DFT results

When acetone adsorbed on amorphous SiO2 with a methylated surface, used as a model of SiOCH, having 2.8 Si-CH3 and 1.4 OH per square nanometer (in-plane cell area 1.45 nm²) is calculated with transition-state theory on rev-vdW-DF2//r2SCAN+rVV10 (remark: not checked against measurements; one patch of a glass that a learned potential made; the slab may have a lower form), the Arrhenius activation energy of molecular desorption (250 °C) is 0.68 eV, the log10 of the rate constant of molecular desorption in s⁻¹ (150 °C) is 8.7, the log10 of the rate constant of molecular desorption in s⁻¹ (250 °C) is 10.2, the log10 of the rate constant of molecular desorption in s⁻¹ (350 °C) is 11.3 and the log10 of the rate constant of molecular desorption in s⁻¹ (450 °C) is 12.0.